{"formula": "diamond (C)", "case": "Au_C, charge state 0, 3 unpaired spins", "xc": "HSE06 hybrid DFT", "remark": "from a small supercell, whose images affect the defect strongly", "Au–C interatomic distance (4 closest C neighbours) [Å]": 1.89, "Au–C bond-stretching force constant (4 nearest C neighbours) [eV/Å²]": 26.0}